{"compound": "HfO2-covered, indium-terminated InP(001)", "system": "O atom (bonded to 1 Hf at 1.98 Å and 2 In at 2.10 to 2.21 Å; 0.4 Å into the InP from the interface) in a stack", "method": "DFT-HSE06", "remark": "one small model of the interface", "ground-state IAO charge of O [e]": -0.82}